At the DD-PBE0 on HSE06 geometries level, the (Al_Si–Al_Si) defect complex in 4H-silicon carbide (space group P6_3mc, No. 186) (4H polytype, charge 0, spin 1, on the quasi-cubic site of Si and the quasi-cubic site of Si, about Cs symmetry, nucleus: Si with 4 C at 1.83 to 1.90 Å, 1.83 Å from the atom with the most spin) (remark: the ground state is unsure; probably depends on the cell's size; the isotropic part lacks core polarization) shows a ²⁹Si isotropic hyperfine coupling constant of 12.2 MHz and an axial component b of the ²⁹Si hyperfine tensor (A∥ = a + 2b) of -0.11 MHz.
According to DD-PBE0 on HSE06 geometries, the (Si_Ga–Cd_Ga) defect complex in gallium(III) nitride (charge +1, spin 1/2, about C1 symmetry, nucleus: Ga with 4 N at 1.93 to 1.95 Å, 1.95 Å from the atom with the most spin, the lower in isotropic coupling's size of 2 such) has an e²qQ/h for ⁶⁹Ga of 14.2 MHz and a Voronoi spin population of the atom of -0.006 electrons.
According to r²SCAN, a Ga atom (bonded to 6 O; 2.79 Å from the defect) at interstitial H (charge +1; as a hydroxyl; nearest metals Ga at 2.5 Å, Zn at 2.6 Å, Zn at 2.7 Å, Ga at 2.8 Å and Zn at 3.0 Å) in amorphous oxide of Ga and Zn in the atomic ratio 1:2 (remark: such values missed their lab check; a learned potential made the glass; includes a lasting rearrangement of the glass) has a ⁷¹Ga QCC (C_Q) of 9.1 MHz and an asymmetry parameter of the nuclear quadrupole interaction of 0.43.
According to HISS + one-dimensional multiphonon theory with HSE06 coupling, Zn on Ga's site next to a vacancy of As in zinc-blende GaAs (space group F-43m) (net spin 1 μB at charge -1 and 0 μB at charge -2) (remark: one charge is never the lowest (negative U); one vibration describes it poorly; such values missed their lab check badly, and real capture can be far faster) has a direct nonradiative multiphonon electron capture cross section at T = 300 K, initial charge state -1 of 2.9e-16 cm².
At the rev-vdW-DF2 level, the band of the rock of CH3 bonded to Si (mixed with the antisymmetric Si-C stretch of CH3 bonded to Si; the 3rd highest in wavenumber of 3 such; 2 modes per cell) at the reacting site before the step O-SiMe3* + AlMe3 → O-AlMe2* + SiMe4 (earlier: SiMe3(NMe2) binds at O-H and loses NMe2 as HNMe2) on hydroxylated α-Al2O3(0001) slab bearing 15.3 bridging OH per square nanometer of surface (1.4 nm² cell) (remark: such values missed their lab check in r2SCAN+rVV10) shows an intensity-weighted centroid of the harmonic frequencies of 647 cm-1.
At the r2SCAN+rVV10 level, the band of the rock of CH3 bonded to Ga (mixed with the Ga-O stretch of OH bonded to Ga; the lower in wavenumber of 2 such; 2 modes per cell) at the reacting site before the step O-GaMe2* + H2O → O-GaMe(OH)* + CH4 (earlier: GaMe3 binds at O-H and loses Me as CH4) on amorphous InGaZnO4 with 6.9 OH per nm² (1.2 nm² cell) (remark: such values missed their lab check in r2SCAN+rVV10; one small patch, and a learned potential made the glass) shows a lowest harmonic frequency in the band of 688 cm-1 and a harmonic frequency ω of the band's highest-frequency mode of 696 cm-1.
According to HISS, an O vacancy near the amorphous-Al2O3/bixbyite-In2O3(001) interface (3.1 Å into the amorphous Al2O3 from interface 2, at a site bonded to 3 Al) (remark: one site in one model; one charge is only metastable; not converged with the cell's size; a lower structure may be missing; the same calculation in HSE06 missed its lab check) has an ε(+2/+1) relative to the valence band maximum of bixbyite In2O3 of 5.49 eV and an ε(+2/0) relative to the valence band maximum of bixbyite In2O3 of 4.78 eV.
At the r²SCAN level, an O atom (neighbours Ga at 1.97 Å (which has 5 O), Ga at 1.99 Å (4 O), In at 2.20 Å (5 O), In at 2.48 Å (5 O), In at 2.55 Å (6 O); 2.31 Å from the defect) at an O vacancy with one H 2.7 Å away (charge 0; as H on metal; the missing O was bonded to 2 In and 2 Ga; the metals nearest to the vacant site are In at 1.9 Å, Ga at 2.1 Å, In at 2.2 Å, Ga at 2.5 Å and Ga at 3.6 Å) in amorphous oxide of In and Ga in the atomic ratio 2:1 (remark: a learned potential made the glass; this form is never the stable one in HSE06) shows a l = 0 component of the spin population in the atom's PAW augmentation sphere of 0.006 electrons and a n_p↑ − n_p↓ within the atomic PAW sphere of 0.082 electrons.
At the r2SCAN on r2SCAN+rVV10 geometries level, a C atom (bonded to O and W, and to 3 W of the surface; C-O 1.38 Å, C-W 2.59 Å, C-surface W 2.02 to 2.29 Å; one of 2 alike) of intact adsorbed W(CO)6 on pristine W(110) (coverage 0.88 per nm²) (remark: partly dissociated, with a bond stretched by over 18%; at best metastable, as a reacted form is lower) shows a Bader charge on C in the ground state of -0.33 e, a final-state Bader charge of C, including the core-hole charge of -0.79 e and a Bader electrons gained by the adsorbate upon core-hole creation (overestimates the charge transfer) of 1.05.
At the BEEF-vdW on rev-vdW-DF2 geometries level, an ordered monolayer of the phosphonic acid C10H6F17O3P (R-PO(OH)2 → RPO3* + H2, R = 1H,1H,2H,2H-perfluorodecyl) on bare Au(111) (3.43 molecules per nm², 1 per cell) (remark: not checked against measurements; without the herringbone reconstruction) shows an energy change per molecule on reaction of the gas with the uncoated surface (negative if energy is released) of 0.77 eV and a surface work function prior to functionalisation of 5.37 eV.
According to r2SCAN ΔSCF on r2SCAN+rVV10 geometries, an O atom (bonded to H and O; donating an H bond to O) of intact adsorbed H2O2 on hydroxylated monoclinic ZrO2(-111), with 4.5 bridging OH per nm² (coverage 0.75 per nm²) (remark: its lab check passed, but had no case like this; at best metastable, as a reacted form is lower; a bond of the surface opens) has an initial-state contribution to the O 1s core-level shift relative to the substrate peak of 1.76 eV.
At the HSE level, a V_N–O complex near the Si(001)/Si3N4 interface (0.3 Å into the amorphous Si3N4 from interface 1) (remark: one site in one model; the defect moves or rebonds away from this site; includes a wider rearrangement of the stack; its depth differs with its charge; not checked against measurements) shows an E(products) − E(reactants) for passivation by atom exchange with molecular O2, with ε_F at silicon midgap of -7.21 eV and a defect passivation reaction energy from H2O evolving H2, exothermic negative, E_F at midgap of Si of -4.59 eV.
According to PW6B95-D3(BJ)//ωB97X-D3(BJ), the prereaction complex for the ligand exchange NiCl2(g) + GeH4(g) → NiHCl(g) + GeH3Cl(g) (triplet) (remark: not checked against measurements) has an enthalpy relative to the separated reactants at 298 K of -26.3 kJ/mol.
According to r2SCAN+rVV10, a short-circuited Ir(111)/Hf0.5Zr0.5O2(111)/Ir(111) capacitor with the film in the ferroelectric Pca2_1 phase (6 cation planes thick, ordered alloy, fcc Ir strained to fit the film, abrupt single-domain model, polarization counted from cubic fluorite, with 1/2 H added for each outermost cation at its top interface, at the top electrode) (remark: this method missed its lab check; includes any change in the interface's bonding) has a change in electron Schottky barrier height on polarization reversal (P away from minus toward the electrode) of 0.19 eV and an effective screening length of the electrodes of 0.026 Å.
At the r2SCAN+rVV10 level, the etch step *RuF4 + *F → RuF5(g) (the Ru is an adatom, and takes F from the terrace) on Ru(10-10) with a terrace F density of 1.1 per nm² (0.92 nm² cell) (remark: its electronic state is in doubt; other bonds change too; r2SCAN+rVV10's magnetism here may be an artefact; the open-shell product is less sure) shows a zero-point vibrational energy correction to the reaction energy, final state the separated products of -0.01 eV.
According to r2SCAN+rVV10 on rescaled r2SCAN geometries, B trapped at a vacancy of Si in TaSi2 (space group P6222) (B next to 7 Si and 5 Ta, including the vacancy's formation, B taken from α-rhombohedral B, removed Si referred to the pure element) (remark: not checked against measurements) has an E_sol (no ZPE) of 1.44 eV.
At the ωB97M-V/SMD//B3LYP-D4 with 12 explicit outer waters and a learned potential's vibrations level, the aqueous conversion of [Bi(C2O4)(OH)(H2O)3] (pentagonal pyramidal, singlet, ligand bound by 2 carboxyl O) to [Bi(C2O4)(OH)(H2O)2] (square pyramidal, singlet, ligand bound by 2 carboxyl O) (balanced by liquid water; ligand, in any protonation state: oxalate) (remark: not checked against measurements; unsure by about 10 kJ/mol) shows a ΔG°(25 °C) of 11.0 kJ/mol.
At the r²SCAN level, Mo segregant at the N-terminated Cu(111)/WC-type TaN(0001) coincidence interface (substituting on the most compressed Cu site, one solute atom per 0.66 nm², matched at 4:3 surface cells, rotated by 30°, TaN strained by -0.6% and -0.6%) (remark: not checked against measurements; an idealized interface, with no sites tried inside the TaN; the two sides sheared, so it depends on the coverage) shows a solute segregation energy, referenced to a substitutional site in bulk Cu (negative values favour segregation) of 0.14 eV.
According to HSE06 on r2SCAN geometries, a Ga atom (bonded to 4 O; 3.92 Å from the defect) at interstitial H (charge -1; as a hydroxyl; nearest metals Ga at 2.2 Å, Zn at 2.5 Å, Ga at 2.5 Å, Ga at 2.7 Å and Ga at 3.1 Å) in amorphous Ga-Zn oxide (Ga:Zn = 5:1) (remark: such values missed their lab check; a learned potential made the glass; metals trap two of the electrons; includes a lasting rearrangement of the glass) has a ⁷¹Ga QCC (C_Q) of -17.4 MHz.
At the r2SCAN on r2SCAN+rVV10 geometries level, one H2 molecule in a-GeSe2 (at one cell's bottleneck, in a ring of 10 Ge and 10 Se atoms, centred 2.5 Å from the nearest atom of the undisturbed glass, closest contact H to Se 2.54 Å) (remark: not checked against measurements; a learned potential made the glass) shows a gas permeation barrier, taken as the maximum insertion energy along the easiest path through the glass with respect to the free gas of 0.27 eV and an E_a for diffusion (highest transition state on the easiest route through the glass vs. the most stable site) of 0.30 eV.
According to HSE, the point defect Cu_La in hexagonal lanthana (charge +2, spin 1, about C1 symmetry, nucleus: Cu with 4 O at 1.84 to 1.88 Å and 2 La at 3.21 to 3.22 Å, part of the defect, 3.66 Å from the atom with the most spin) (remark: transition-metal guests' couplings missed their lab check; a lower, rearranged state exists) has a smallest-magnitude principal value of the ⁶³Cu hyperfine tensor of 0.90 MHz, a middle-magnitude principal ⁶³Cu HFCC of -1.17 MHz, a largest-magnitude principal value of the ⁶³Cu hyperfine tensor of -1.66 MHz and a core-electron part A_1c of the ⁶³Cu contact hyperfine coupling of 0.15 MHz.
According to PBEsol on HSE06 geometries, the (S_O–N_O) defect complex in monoclinic hafnia (space group P2_1/c, No. 14) (charge 0, spin 1/2, on the O site with 4 Hf at a mean 2.20 Å and the O site with 3 Hf at a mean 2.08 Å, about C1 symmetry, nucleus: O with 3 Hf at 2.02 to 2.23 Å, 4.86 Å from the atom with the most spin) (remark: this charge is never the stable one) has a ¹⁷O hyperfine coupling (A_xx + A_yy + A_zz)/3 of -5.08 MHz, a ¹⁷O dipolar hyperfine coupling T (A∥ = a_iso + 2T) of -5.52 MHz, a C_Q(¹⁷O) of 0.55 MHz and a Voronoi spin population of the atom of 0.036 electrons.
At the LAK on r2SCAN geometries level, an O atom (bonded to 2 In and 2 Zn at 1.92 to 2.50 Å) in amorphous In-Zn oxide (In:Zn = 2:1) (defect-free, quenched sample 5) (remark: such values missed their lab check; a learned potential made the glass) shows an electric quadrupole coupling constant C_Q of the O-17 nucleus of -2.26 MHz.
According to r²SCAN, Si-doped InAlP2 (P-4m2, 6.25% of In sites substituted, 6.8×10²⁰ cm⁻³) (ordered alloy, periodic array of neutral dopants, at the undoped r2SCAN lattice, no spin-orbit coupling) (remark: not checked against measurements; the sampled k-points may miss some valleys) has an E_F relative to the CB edge of 0.222 eV.
At the r2SCAN on HSE06 geometries level, the point defect Cr_Ti in tetragonal STO (charge 0, spin 1, about C1 symmetry, nucleus: Cr with 6 O at 1.80 to 2.01 Å, part of the defect and with the most spin) (remark: not checked against measurements; some of the distortion may be the host's own) shows a chromium-53 nuclear quadrupole coupling constant (NQCC) of 23.6 MHz.
At the rev-vdW-DF2 level, one H solute atom at a top-plane substitutional site of the Ir(211) stepped surface (H sits at the side of the vacancy, whose formation is included) shows a height h of H above the top atoms of the bare surface of 0.35 Å, a deviation of the hydrogen atom from the regular lattice position of 1.73 Å, a shortest H–Ir distance of 1.80 Å, a Bader charge on H of -0.12 e and a largest shift in a host atom's position of 0.12 Å.
According to r2SCAN+rVV10, the reaction Ge-Se + NH3 → Ge-NH2 + H-Se of one molecule with one Ge-Se bond in a-GeSe (at one 2.4 Å bond picked as typical, with the attacked Ge bonded to 2 Se and 2 Ge, and the leaving Se to 2 Ge at an angle of 94° to the bond, at the transition state) (remark: a learned potential made the glass; other bonds change too; a higher saddle may lie on the way) has a magnitude of the imaginary frequency with all other glass atoms fixed of 454 cm-1, a distance between the attacked Ge and the leaving Se of 4.18 Å, an interatomic distance from the attacked Ge center to the N of the reacting molecule of 1.86 Å, a r(N_mol···H_transferred) of 1.96 Å and a d(Se_leaving–H_transferred) of 1.49 Å.
At the HSE06-D3(BJ)//r2SCAN+rVV10 level, the etch step (*N)2Si(OH)2 + H2O(g) → (*N)Si(OH)3 + *NH (H2O breaking the Si-N back bond, with a neighbouring group of the surface as the proton's relay; once the site has reacted with 1 H2O) on amorphous Si3N4 with 4.3 NH2 and 4.3 NH per nm² (at the Si that starts bonded to O at 1.65, O at 1.66, N at 1.74 and N at 1.74 Å, whose 1.74 Å bond breaks, 1.16 nm² cell) (remark: its edge-sharing tetrahedra may be unusually reactive; one patch of a glass that a learned potential made; one site of one small amorphous model; the surface is metastable, as it has a lower form) shows a calculated thin-slab energy gap with the products still on the surface, taking surface states into account of 4.45 eV.
At the LAK ΔSCF on r2SCAN geometries level, a random atom in amorphous indium gallium zinc oxide with an atomic ratio of In:Ga:Zn = 1:1:4 (defect-free) (remark: not checked against measurements; a learned potential made the glass) shows a ΔBE(In 3d) relative to the In mean in the defect-free film (max of 12 sites) of 0.39 eV, a site-to-site variation (1σ) in the In 3d core-level shift across 12 sites of 0.22 eV, a site-averaged In 3d CLS in 5-fold oxygen coordination (9 sites, site BE minus mean In BE in the defect-free film) of -0.03 eV, a site-averaged In 3d CLS in 6-fold oxygen coordination (3 sites, site BE minus mean In BE in the defect-free film) of -0.09 eV, a mean shift in O 1s core-electron binding energy (ΔCEBE) across 48 sites, measured from the oxygen average in the defect-free film of -0.03 eV and a XPS binding-energy shift of O 1s from the oxygen average in the defect-free film (lowest value among 48 sites) of -0.66 eV.
At the rev-vdW-DF2 level, dissociation of adsorbed SiH3N(CH3)2 into adsorbed N(CH3)2 and SiH3 on the Si-terminated (112) surface of tetragonal MoSi2 carrying 1.8 C6H6 per nm² (1.65 nm² cell) (remark: this method missed its lab check on clean surfaces' barriers; an adsorbed state may be short-lived; the barrier may be too high, as the path starts above the reactants' lowest state; the surface itself rearranges) shows an activation energy from the adsorbed reactant of 1.03 eV.
At the r²SCAN level, vacancy-compensated Zn-doped Pca2₁ Hf0.5Zr0.5O2, Zn on 3.12% of cation sites and vacancies on 1.56% of O sites ((111) film at -2% biaxial strain, one quasi-random Zr16Hf15ZnO63 cell, lowest unconstrained path found for polarization reversal in 32 formula units) (remark: not checked against measurements) shows a polarization reversal barrier of 26.5 meV per formula unit.
At the r²SCAN level, diffusion of the interstitial H along the Σ5 (310)[001] symmetric tilt grain boundary in fluorite CoSi2 (remark: not checked against measurements) shows an activation energy for migration along [001] of 0.89 eV, an activation energy for migration along [1-30] of 1.15 eV, a lowest-direction migration energy relative to bulk of 0.68 eV and a migration barrier in the easiest direction minus the bulk's, plus the segregation energy of -0.15 eV.